DFT results

* loss of one F atom from adsorbed Al(CH₃)ClF to the surface, forming Al(CH₃)Cl* and F*, on Al-terminated Al₃Ti(110): optB88-vdW//rev-vdW-DF2 (remark: this method puts whole depositions too far uphill) ΔE_rxn (species adsorbed separately) 0.45 eV